BLYP run on trigonal Cd2 Mg1 Se1 Te2 (P3m1), -2.4% uniaxial strain along [1-100] finished: calculated smallest direct gap = 0.549 eV
PBEsol run on CdMg5O6 (Cm) finished: mean distance d_avg of the 4 nearest atoms from the Mg site = 1.987 Å